Ni$_2$SnBi in P$\bar{6}$m2, No. 187, at 8 GPa by DFT (r2SCAN) => volume per atom 17.0 Å^3/atom
NiAg$_2$Al$_3$ in P4/mmm, No. 123, +0.75% biaxial strain in the (001) plane by DFT-PBEsol => volume per atom 14.6 Å^3/atom